We ran r²SCAN on Zr5Si3 in I4/mcm and found that its formation energy per atom is -0.82 eV per atom. In the lab, Zr5Si3 (P63/mcm) shows a formation enthalpy of -138 kcal/mol (298 K).